First-principles data

Sc<sub>6</sub>Ni<sub>2</sub>Si (P-62m, no. 189)
functional: r2SCAN meta-GGA
formation energy: -0.36 eV/atom

Hf4TiN5 (R-3m)
functional: r2SCAN meta-GGA
formation energy: -1.91 eV/atom

TlGaO2 (Ima2)
functional: r2SCAN meta-GGA
formation energy: -1.57 eV/atom

ε-FeO(OH) (Pmn2<sub>1</sub>, no. 31)
functional: r²SCAN+U
formation energy: -1.48 eV/atom
experimental value: FeO(OH) (goethite, Pnma): formation enthalpy = -561.66 kJ/mol (298.15 K)

BaMn<sub>3</sub>Ti<sub>18</sub>O<sub>38</sub> (R-3, no. 148)
functional: r²SCAN+U
formation energy: -3.18 eV/atom

CN (Pnnm, no. 58)
functional: HSE06 hybrid DFT
formation energy: 0.38 eV/atom

GeS<sub>2</sub> (Fdd2, no. 43)
functional: r2SCAN meta-GGA
formation energy: -0.40 eV/atom
experimental value: GeS2 (phase not stated): formation enthalpy = -125.4 kJ/mol (298 K)

Fe2TiSi (Fm-3m)
functional: r2SCAN meta-GGA
formation energy: -0.53 eV/atom

Cu<sub>2</sub>TeBr (P4mm, no. 99)
functional: r2SCAN meta-GGA
formation energy: -0.22 eV/atom

NaLi<sub>6</sub>Cu<sub>6</sub> (Immm, no. 71)
functional: r²SCAN+rVV10
formation energy: 0.03 eV/atom

CdZnTeSe (R3m, no. 160)
functional: HSE06+D3
formation energy: -0.62 eV/atom

Pd3Ge2 (Cmcm)
functional: r2SCAN meta-GGA
formation energy: -0.44 eV/atom

La<sub>2</sub>Ni<sub>3</sub>Ga (R-3m, no. 166)
functional: r2SCAN meta-GGA
formation energy: -0.32 eV/atom

GaAlTe2 (P-6m2)
functional: r²SCAN+rVV10
formation energy: -0.43 eV/atom

Li<sub>3</sub>AlMo<sub>2</sub>O<sub>6</sub>(AsO<sub>4</sub>)<sub>2</sub> (P-1, no. 2)
functional: r2SCAN meta-GGA
formation energy: -2.10 eV/atom

SiTeS (C2/m, no. 12)
functional: r2SCAN meta-GGA
formation energy: -0.40 eV/atom

DyFe2Co2B (Cmm2)
functional: r2SCAN meta-GGA
formation energy: -0.25 eV/atom

Cd<sub>4</sub>ZnTe<sub>5</sub> (I-4, no. 82)
functional: r2SCAN meta-GGA
formation energy: -0.56 eV/atom

Sc<sub>3</sub>ZrO (P4/mmm, no. 123)
functional: r2SCAN meta-GGA
formation energy: -1.18 eV/atom

AsClF2 (Ama2)
functional: HSEsol
formation energy: -1.71 eV/atom

(CH8N5)(C4N5) (P21)
functional: DFT (PBEsol)
formation energy: 0.04 eV/atom

Sn<sub>3</sub>Te<sub>2</sub>Se (P-3m1, no. 164)
functional: r²SCAN+rVV10
formation energy: -0.33 eV/atom

GdMgScO4 (Pnma)
functional: r2SCAN meta-GGA
formation energy: -3.49 eV/atom

Ag<sub>2</sub>ZrF<sub>7</sub> (C2/c, no. 15)
functional: PBE0
formation energy: -2.51 eV/atom

La<sub>4</sub>Ti<sub>2</sub>SnO<sub>12</sub> (R-3, no. 148)
functional: r2SCAN meta-GGA
formation energy: -3.39 eV/atom

Hf<sub>2</sub>InN (P6<sub>3</sub>/mmc, no. 194)
functional: r2SCAN meta-GGA
formation energy: -1.16 eV/atom

Bi<sub>12</sub>HfO<sub>20</sub> (I23, no. 197)
functional: r²SCANh
formation energy: -1.45 eV/atom

thortveitite-type In<sub>2</sub>Ge<sub>2</sub>O<sub>7</sub>
functional: r²SCAN+rVV10
formation energy: -1.88 eV/atom

SrGe<sub>2</sub> (I4<sub>1</sub>/amd, no. 141)
functional: r2SCAN meta-GGA
formation energy: -0.54 eV/atom

Pr<sub>2</sub>Ni (C2/m, no. 12)
functional: r2SCAN meta-GGA
formation energy: -0.17 eV/atom

ScInS<sub>3</sub> (R3m, no. 160)
functional: vdW-DF-cx
formation energy: -1.27 eV/atom

CdAlSbTe (Pca2<sub>1</sub>, no. 29)
functional: HSE06 hybrid DFT
formation energy: -0.43 eV/atom